Hg5In2Te8 (space group I-4m2, #119) was studied in r2SCAN+rVV10, where its net magnetic moment equals 0.00 μB/atom.
PH4Cl3 (space group Cmc21, #36) was studied in r2SCAN+D4, where its net magnetic moment equals 0.00 μB/atom.
Within r2SCAN meta-GGA, Rb3PO4 (space group I-42m) is found to have a net magnetic moment of 0.00 μB/atom.
AgHgMnI5 (space group P21, #4) was studied in r2SCAN+rVV10, where its net magnetic moment equals 0.00 μB/atom.